Calculated properties

When CuIr2O6 (P321) is calculated with r²SCAN+U, the E_form is -0.83 eV/atom.
We ran r2SCAN on AsP₂Sc₄Se (P2/m, No. 10) and found that its E_form is -1.76 eV/atom.
When Sc7Sn (Fm-3m) is calculated with r2SCAN, the E_form is -0.16 eV/atom.
We ran r2SCAN on Ti4GaGe7 (I-4m2) and found that its E_form is -0.44 eV/atom.
We ran r²SCAN+rVV10 on Ca₃Cu₂ (Cmc2₁, No. 36) and found that its E_form is -0.07 eV/atom.
We ran r2SCAN on Au₃CrPd₆ (P2₁/m, No. 11) and found that its E_form is -0.09 eV/atom.
When Bi₂LiPt (P-3m1, No. 164) is calculated with r2SCAN, the E_form is -0.42 eV/atom.
When AuRhY₃ (P-1, No. 2) is calculated with r2SCAN, the E_form is -0.70 eV/atom.